At the PET-OMat-S (machine-learned potential) level, a (0 1 0)-oriented surface of orthorhombic magnesium silicon nitride (13.0-Å-thick slab) shows a surface energy of 1.95 J/m². At the GGA-PBE level, the (110) surface of chalcopyrite CuGaS2 (I-42d) (7.6 Å film) shows a surface energy of 0.42 J/m². According to r²SCAN, a (0 1 0)-oriented surface of ordered Ga$_{0.6}$Al$_{0.4}$P$_{0.8}$As$_{0.2}$ (Cm, No. 8) (5.8-Å-thick slab) (remark: doubtful: it includes the strain energy of another functional's geometry) has a surface energy of 0.97 J/m². At the PW91 level, the (101) surface of Pb4SiGe (P4/mmm) (12.4 Å film) (remark: doubtful: it includes the strain energy of another functional's geometry) shows a surface energy of 0.37 J/m². According to LDA, a (0 1 0)-oriented surface of orthorhombic platinum monosilicide (Pnma, No. 62) (5.4-Å-thick slab) (remark: doubtful: it includes the strain energy of another functional's geometry) has a surface energy of 1.77 J/m². According to PET-OMat-S (machine-learned potential), a (0 1 0)-oriented surface of TiMo$_2$ (P2$_1$/m, No. 11) (6.6-Å-thick slab) has a surface energy of 2.40 J/m². At the r²SCAN level, a (11$\bar{2}$0)-oriented surface of PbSnSe$_2$ (R$\bar{3}$m, No. 166) (8.7-Å-thick slab) shows a surface energy of 0.22 J/m². At the LDA level, a (1 0 0)-oriented surface of NbP$_2$ (niobium diphosphide) (C2/m, No. 12) (7.7-Å-thick slab) (remark: doubtful: it includes the strain energy of another functional's geometry) shows a surface energy of 2.47 J/m². According to LDA (VWN), a (1 1 1)-oriented surface of fcc palladium (17.9-Å-thick slab) (remark: doubtful: it includes the strain energy of another functional's geometry) has a surface energy of 1.97 J/m². Experiment gives Pd (fcc, Fm-3m) a mean surface energy of 2.1 J/m². According to r²SCAN, a (1 0 0)-oriented surface of In$_2$Te$_5$ (diindium pentatelluride) (I4/m, No. 87) (12.0-Å-thick slab) (remark: doubtful: it includes the strain energy of another functional's geometry) has a surface energy of 0.18 J/m². According to LDA, a (1 0 0)-oriented surface of SnSi$_2$C$_3$ (Imm2, No. 44) (9.7-Å-thick slab) (remark: doubtful: it includes the strain energy of another functional's geometry) has a surface energy of 2.59 J/m². At the PET-MAD-S 1.6+D3(BJ) (machine-learned potential) level, a (11$\bar{2}$0)-oriented surface of Sr$_2$OS (R$\bar{3}$m, No. 166) (4.0-Å-thick slab) shows a surface energy of 0.76 J/m². According to WC, a (0 0 1)-oriented surface of Nb$_5$Se$_2$S$_2$ (C2/m, No. 12) (20.8-Å-thick slab) (remark: doubtful: it includes the strain energy of another functional's geometry) has a surface energy of 0.88 J/m². According to GGA-PBEsol, the (010) surface of HfZrC2 (Pmmn) (4.6 Å film) has a surface energy of 1.99 J/m². According to PBE+D3(BJ), the (100) surface of MgZn5O6 (C2) (4.8 Å film) (remark: doubtful: it includes the strain energy of another functional's geometry) has a surface energy of 1.29 J/m². According to TPSS, a (1 1 0)-oriented surface of zinc-blende gallium(III) antimonide (13.2-Å-thick slab) (remark: doubtful: it includes the strain energy of another functional's geometry) has a surface energy of 0.45 J/m².